1. amorphous Ga-Zn oxide (Ga:Zn = 2:1), O atom (bonded to 2 Ga and 1 Zn; 3.76 Å from the defect) at interstitial H (charge -1; as H on metal; nearest metals Ga at 1.7 Å, Ga at 1.8 Å, Zn at 2.7 Å, Zn at 3.0 Å and Ga at 3.1 Å): r²SCAN (remark: not checked against measurements; a learned potential made the glass; usually not the lowest form at this charge; without the cell's charged background, about 0.2 eV higher per unit of positive charge; with the core hole its sign may differ) initial-state O 1s binding-energy shift (relative to its element's mean in the defect-free film) -0.02 eV, initial-state O 1s binding-energy shift (relative to the same atom without the defect) -0.04 eV
2. amorphous In-Ga mixed oxide with a molar In-to-Ga ratio of 1:2, O atom (bonded to 2 In and 1 Ga; 3.72 Å from the defect) at an O vacancy (charge 0; the missing O was bonded to 1 In and 2 Ga; nearest metals In at 1.7 Å, Ga at 1.8 Å, Ga at 2.8 Å, Ga at 3.1 Å and In at 3.3 Å): r²SCAN (remark: not checked against measurements; a learned potential made the glass; includes a lasting rearrangement of the glass; with the core hole its sign may differ) initial-state O 1s binding-energy shift (relative to its element's mean in the defect-free film) -0.15 eV, initial-state O 1s binding-energy shift (relative to the same atom without the defect) -0.18 eV
3. amorphous In-Ga-Zn oxide (In:Ga:Zn = 4:1:1), O atom (bonded to 3 In and 1 Ga; 3.12 Å from the defect) at an O vacancy holding one H (charge +1; as H on metal; the missing O was bonded to 3 In; nearest metals In at 2.1 Å, In at 2.3 Å, In at 2.5 Å, In at 3.1 Å and In at 3.2 Å): r²SCAN (remark: not checked against measurements; a learned potential made the glass; without the cell's charged background, about 0.2 eV higher per unit of positive charge; with the core hole its sign may differ) initial-state O 1s binding-energy shift (relative to its element's mean in the defect-free film) -0.17 eV, initial-state O 1s binding-energy shift (relative to the same atom without the defect) 0.17 eV
4. amorphous In-Zn oxide (In:Zn = 1:3), O atom (bonded to 2 In and 2 Zn; 3.48 Å from the defect) at an O vacancy (charge +2; the missing O was bonded to 2 In and 2 Zn; nearest metals In at 2.4 Å, In at 2.5 Å, Zn at 2.5 Å, Zn at 2.9 Å and Zn at 2.9 Å): r²SCAN (remark: not checked against measurements; a learned potential made the glass; without the cell's charged background, about 0.2 eV higher per unit of positive charge; with the core hole its sign may differ) initial-state O 1s binding-energy shift (relative to its element's mean in the defect-free film) 0.12 eV, initial-state O 1s binding-energy shift (relative to the same atom without the defect) -0.32 eV
5. amorphous indium gallium zinc oxide with an atomic ratio of In:Ga:Zn = 1:3:2, O atom (bonded to 1 In and 3 Zn; to 1 In and 2 Zn without the defect; 3.41 Å from the defect) at an O vacancy (charge 0; the missing O was bonded to 1 In, 2 Ga and 1 Zn; nearest metals In at 1.6 Å, Ga at 2.0 Å, Zn at 2.1 Å, Ga at 2.2 Å and Zn at 3.6 Å): r²SCAN (remark: not checked against measurements; a learned potential made the glass; with the core hole its sign may differ) initial-state O 1s binding-energy shift (relative to its element's mean in the defect-free film) 0.05 eV, initial-state O 1s binding-energy shift (relative to the same atom without the defect) -0.04 eV
6. amorphous In-Ga oxide (In:Ga = 1:5), O atom (bonded to 3 Ga; 3.44 Å from the defect) at an O vacancy holding one H (charge -1; as H on metal; the missing O was bonded to 1 In and 2 Ga; nearest metals Ga at 1.6 Å, Ga at 2.0 Å, In at 2.2 Å, Ga at 3.3 Å and Ga at 3.3 Å): r²SCAN (remark: not checked against measurements; a learned potential made the glass; metals trap two of the electrons, and in HSE06 such forms are almost never as stable as charge +1; without the cell's charged background, about 0.2 eV higher per unit of positive charge; with the core hole its sign may differ) initial-state O 1s binding-energy shift (relative to its element's mean in the defect-free film) 0.24 eV, initial-state O 1s binding-energy shift (relative to the same atom without the defect) 0.00 eV
7. amorphous Ga-Zn mixed oxide with a molar Ga-to-Zn ratio of 1:1, O atom (bonded to 1 Ga and 3 Zn; 3.60 Å from the defect) at interstitial H (charge -1; as a hydroxyl; nearest metals Zn at 2.2 Å, Ga at 2.5 Å, Zn at 2.5 Å, Zn at 2.7 Å and Ga at 3.0 Å): r²SCAN (remark: not checked against measurements; a learned potential made the glass; metals trap two of the electrons; without the cell's charged background, about 0.2 eV higher per unit of positive charge; with the core hole its sign may differ) initial-state O 1s binding-energy shift (relative to its element's mean in the defect-free film) -0.30 eV, initial-state O 1s binding-energy shift (relative to the same atom without the defect) -0.14 eV
8. amorphous Ga-Zn mixed oxide with a molar Ga-to-Zn ratio of 1:5, O atom (bonded to 4 Zn; 3.89 Å from the defect) at interstitial H (charge -1; as a hydroxyl; nearest metals Zn at 2.4 Å, Zn at 2.5 Å, Zn at 2.5 Å, Zn at 2.8 Å and Zn at 3.1 Å): r²SCAN (remark: not checked against measurements; a learned potential made the glass; it may ionize in a larger cell; metals trap two of the electrons, and in HSE06 such forms are almost never as stable as charge +1; without the cell's charged background, about 0.2 eV higher per unit of positive charge; with the core hole its sign may differ) initial-state O 1s binding-energy shift (relative to its element's mean in the defect-free film) -0.51 eV, initial-state O 1s binding-energy shift (relative to the same atom without the defect) -0.07 eV
9. amorphous indium gallium zinc oxide with an atomic ratio of In:Ga:Zn = 1:2:1, O atom (bonded to 1 In, 1 Ga and 2 Zn; 2.76 Å from the defect) at an O vacancy holding one H (charge +1; as H on metal; the missing O was bonded to 2 In and 1 Ga; nearest metals Ga at 1.9 Å, In at 2.3 Å, In at 2.3 Å, Zn at 3.0 Å and In at 3.7 Å): r²SCAN (remark: not checked against measurements; a learned potential made the glass; without the cell's charged background, about 0.2 eV higher per unit of positive charge; with the core hole its sign may differ) initial-state O 1s binding-energy shift (relative to its element's mean in the defect-free film) 0.19 eV, initial-state O 1s binding-energy shift (relative to the same atom without the defect) 0.01 eV
10. amorphous indium gallium zinc oxide with an atomic ratio of In:Ga:Zn = 2:3:1, O atom (neighbours Ga at 1.86 Å (which has 4 O), Ga at 1.95 Å (5 O), In at 2.16 Å (4 O); 3.64 Å from the defect) at interstitial H (charge -1; as H on metal; nearest metals In at 1.7 Å, Zn at 2.7 Å, Zn at 2.9 Å, Ga at 3.3 Å and Ga at 3.8 Å): r²SCAN (remark: not checked against measurements; a learned potential made the glass; usually not the lowest form at this charge; includes a lasting rearrangement of the glass; without the cell's charged background, about 0.2 eV higher per unit of positive charge; with the core hole its sign may differ) initial-state O 1s binding-energy shift (relative to its element's mean in the defect-free film) 0.31 eV, initial-state O 1s binding-energy shift (relative to the same atom without the defect) 1.32 eV
11. amorphous indium gallium zinc oxide with an atomic ratio of In:Ga:Zn = 3:2:1, O atom (bonded to 2 In and 1 Ga; 2.88 Å from the defect) at an O vacancy holding one H (charge +1; as H on metal; the missing O was bonded to 2 In and 1 Ga; nearest metals Ga at 1.8 Å, In at 2.2 Å, In at 2.3 Å, In at 3.6 Å and Ga at 3.7 Å): r²SCAN (remark: not checked against measurements; a learned potential made the glass; without the cell's charged background, about 0.2 eV higher per unit of positive charge; with the core hole its sign may differ) initial-state O 1s binding-energy shift (relative to its element's mean in the defect-free film) -0.47 eV, initial-state O 1s binding-energy shift (relative to the same atom without the defect) 0.33 eV
12. amorphous Ga-Zn mixed oxide with a molar Ga-to-Zn ratio of 5:1, O atom (bonded to 2 Ga; to 2 Ga and 1 Zn without the defect; 3.59 Å from the defect) at an O vacancy (charge 0; the missing O was bonded to 2 Ga and 1 Zn; nearest metals Ga at 1.4 Å, Ga at 1.6 Å, Zn at 2.3 Å, Ga at 2.8 Å and Ga at 3.2 Å): r²SCAN (remark: not checked against measurements; a learned potential made the glass; with the core hole its sign may differ) initial-state O 1s binding-energy shift (relative to its element's mean in the defect-free film) -0.57 eV, initial-state O 1s binding-energy shift (relative to the same atom without the defect) -0.06 eV
13. amorphous Ga-Zn oxide (Ga:Zn = 1:2), O atom (bonded to 4 Zn; 2.93 Å from the defect) at interstitial H (charge -1; as H on metal; nearest metals Zn at 1.6 Å, Zn at 1.6 Å, Ga at 3.0 Å, Zn at 3.5 Å and Zn at 3.6 Å): r²SCAN (remark: not checked against measurements; a learned potential made the glass; usually not the lowest form at this charge; includes a lasting rearrangement of the glass; without the cell's charged background, about 0.2 eV higher per unit of positive charge; with the core hole its sign may differ) initial-state O 1s binding-energy shift (relative to its element's mean in the defect-free film) -0.10 eV, initial-state O 1s binding-energy shift (relative to the same atom without the defect) 0.20 eV
14. amorphous indium gallium zinc oxide with an atomic ratio of In:Ga:Zn = 2:1:2, O atom (bonded to 3 In and 1 Ga; to 2 In and 1 Ga without the defect; 3.33 Å from the defect) at an O vacancy (charge 0; the missing O was bonded to 3 In and 1 Zn; nearest metals In at 1.7 Å, Zn at 1.8 Å, In at 2.1 Å, In at 2.6 Å and Zn at 3.5 Å): r²SCAN (remark: not checked against measurements; a learned potential made the glass; with the core hole its sign may differ) initial-state O 1s binding-energy shift (relative to its element's mean in the defect-free film) 0.45 eV, initial-state O 1s binding-energy shift (relative to the same atom without the defect) 0.17 eV
15. amorphous In2O3, O atom (bonded to 4 In; 3.14 Å from the defect) at an O vacancy with one H 2.1 Å away (charge -1; as H on metal; the missing O was bonded to 3 In; the metals nearest to the vacant site are In at 1.6 Å, In at 1.8 Å, In at 2.1 Å, In at 3.6 Å and In at 3.8 Å): r²SCAN (remark: not checked against measurements; a learned potential made the glass; it may ionize in a larger cell; metals trap two of the electrons, and in HSE06 such forms are almost never as stable as charge +1; without the cell's charged background, about 0.2 eV higher per unit of positive charge; with the core hole its sign may differ) initial-state O 1s binding-energy shift (relative to its element's mean in the defect-free film) -0.06 eV, initial-state O 1s binding-energy shift (relative to the same atom without the defect) -0.01 eV
16. amorphous indium gallium zinc oxide with an atomic ratio of In:Ga:Zn = 1:1:2, O atom (bonded to 1 In, 1 Ga and 2 Zn; 2.49 Å from the defect) at interstitial H (charge -1; as H on metal; nearest metals Ga at 1.7 Å, Zn at 1.8 Å, Zn at 2.3 Å, Ga at 2.4 Å and Ga at 3.5 Å): r²SCAN (remark: not checked against measurements; a learned potential made the glass; usually not the lowest form at this charge; without the cell's charged background, about 0.2 eV higher per unit of positive charge; with the core hole its sign may differ) initial-state O 1s binding-energy shift (relative to its element's mean in the defect-free film) 0.06 eV, initial-state O 1s binding-energy shift (relative to the same atom without the defect) -0.38 eV
17. amorphous In-Zn mixed oxide with a molar In-to-Zn ratio of 1:2, O atom (bonded to 2 In and 2 Zn; to 2 In and 3 Zn without the defect; 2.59 Å from the defect) at an O vacancy (charge +2; the missing O was bonded to 1 In and 3 Zn; nearest metals Zn at 2.1 Å, Zn at 2.3 Å, In at 2.6 Å, Zn at 2.9 Å and Zn at 2.9 Å): r²SCAN (remark: not checked against measurements; a learned potential made the glass; without the cell's charged background, about 0.2 eV higher per unit of positive charge; with the core hole its sign may differ) initial-state O 1s binding-energy shift (relative to its element's mean in the defect-free film) 0.58 eV, initial-state O 1s binding-energy shift (relative to the same atom without the defect) 0.34 eV
18. amorphous indium gallium zinc oxide with an atomic ratio of In:Ga:Zn = 10:1:1, O atom (bonded to 3 In; 2.62 Å from the defect) at an O vacancy (charge +2; the missing O was bonded to 2 In and 1 Zn; nearest metals Zn at 2.2 Å, In at 2.3 Å, In at 2.9 Å, Ga at 3.0 Å and In at 3.6 Å): r²SCAN (remark: not checked against measurements; a learned potential made the glass; without the cell's charged background, about 0.2 eV higher per unit of positive charge; with the core hole its sign may differ) initial-state O 1s binding-energy shift (relative to its element's mean in the defect-free film) -0.50 eV, initial-state O 1s binding-energy shift (relative to the same atom without the defect) 0.27 eV
19. amorphous Ga2O3, O atom (bonded to 3 Ga; 3.49 Å from the defect) at an O vacancy holding two H (charge 0; as two H on metals; the missing O was bonded to 3 Ga; nearest metals Ga at 1.8 Å, Ga at 1.9 Å, Ga at 2.0 Å, Ga at 2.8 Å and Ga at 3.2 Å): r²SCAN (remark: not checked against measurements; a learned potential made the glass; with the core hole its sign may differ) initial-state O 1s binding-energy shift (relative to its element's mean in the defect-free film) 0.59 eV, initial-state O 1s binding-energy shift (relative to the same atom without the defect) 0.14 eV
20. amorphous In-Ga mixed oxide with a molar In-to-Ga ratio of 2:1, O atom (bonded to 2 In and 1 Ga; to 3 In and 1 Ga without the defect; 3.40 Å from the defect) at an O vacancy (charge 0; the missing O was bonded to 4 In; nearest metals In at 1.6 Å, In at 2.2 Å, In at 2.2 Å, In at 2.6 Å and In at 3.6 Å): r²SCAN (remark: not checked against measurements; a learned potential made the glass; with the core hole its sign may differ) initial-state O 1s binding-energy shift (relative to its element's mean in the defect-free film) -0.35 eV, initial-state O 1s binding-energy shift (relative to the same atom without the defect) -0.06 eV
21. amorphous indium gallium zinc oxide with an atomic ratio of In:Ga:Zn = 1:4:1, O atom (bonded to 1 In, 1 Ga and 1 Zn; 3.45 Å from the defect) at an O vacancy holding two H (charge +2; as one H on metal and a hydroxyl; the missing O was bonded to 1 In, 1 Ga and 1 Zn; nearest metals Ga at 2.1 Å, Zn at 2.2 Å, In at 2.7 Å, Ga at 2.8 Å and Zn at 3.1 Å): r²SCAN (remark: not checked against measurements; a learned potential made the glass; without the cell's charged background, about 0.2 eV higher per unit of positive charge; with the core hole its sign may differ) initial-state O 1s binding-energy shift (relative to its element's mean in the defect-free film) 0.19 eV, initial-state O 1s binding-energy shift (relative to the same atom without the defect) 0.21 eV
22. amorphous In-Ga-Zn oxide (In:Ga:Zn = 5:1:3), O atom (neighbours Ga at 1.83 Å (which has 4 O), In at 2.07 Å (6 O), In at 2.17 Å (4 O), In at 2.37 Å (6 O); 3.84 Å from the defect) at an O vacancy holding one H (charge -1; as H on metal; the missing O was bonded to 2 In and 2 Zn; nearest metals Zn at 1.7 Å, Zn at 2.0 Å, In at 2.3 Å, In at 2.4 Å and Ga at 3.5 Å): r²SCAN (remark: not checked against measurements; a learned potential made the glass; it may ionize in a larger cell; metals trap two of the electrons, and in HSE06 such forms are almost never as stable as charge +1; without the cell's charged background, about 0.2 eV higher per unit of positive charge; with the core hole its sign may differ) initial-state O 1s binding-energy shift (relative to its element's mean in the defect-free film) -0.03 eV, initial-state O 1s binding-energy shift (relative to the same atom without the defect) -0.19 eV
23. amorphous indium gallium zinc oxide with an atomic ratio of In:Ga:Zn = 3:1:1, O atom (bonded to 3 In and 1 Zn; 3.68 Å from the defect) at an O vacancy with one H 3.9 Å away (charge +1; as H on metal; the missing O was bonded to 1 In and 3 Zn; the metals nearest to the vacant site are Zn at 2.0 Å, Zn at 2.1 Å, Zn at 2.4 Å, In at 2.5 Å and In at 3.0 Å): r²SCAN (remark: not checked against measurements; a learned potential made the glass; without the cell's charged background, about 0.2 eV higher per unit of positive charge; with the core hole its sign may differ) initial-state O 1s binding-energy shift (relative to its element's mean in the defect-free film) 0.03 eV, initial-state O 1s binding-energy shift (relative to the same atom without the defect) 0.10 eV
24. amorphous indium gallium zinc oxide with an atomic ratio of In:Ga:Zn = 2:1:1, O atom (bonded to 1 In and 2 Ga; 3.25 Å from the defect) at an O vacancy with one H 2.1 Å away (charge -1; as H on metal; the missing O was bonded to 2 In and 1 Ga; the metals nearest to the vacant site are Ga at 1.5 Å, In at 1.7 Å, In at 2.3 Å, Ga at 3.8 Å and In at 3.9 Å): r²SCAN (remark: not checked against measurements; a learned potential made the glass; metals trap two of the electrons, and in HSE06 such forms are almost never as stable as charge +1; without the cell's charged background, about 0.2 eV higher per unit of positive charge; with the core hole its sign may differ) initial-state O 1s binding-energy shift (relative to its element's mean in the defect-free film) -0.44 eV, initial-state O 1s binding-energy shift (relative to the same atom without the defect) -0.11 eV